Simulation summary

compound & space group & system & theory & true tensile stress (at 1% tensile strain) [GPa] & true tensile stress (at 2.5% tensile strain) [GPa] & true tensile stress (at 5% tensile strain) [GPa] & true tensile stress (at 7.5% tensile strain) [GPa] & true tensile stress (at 10% tensile strain) [GPa] & true tensile stress (at 12.5% tensile strain) [GPa] \\
\hline
W & Im-3m & ordered alloy with V on 1 of 16 W sites, neutral W15V cell of symmetry Pm-3m, in tension along [100], other stresses relaxed & r2SCAN & 4.50 & 10.6 & 18.8 & 25.2 & 29.5 & 31.5 \\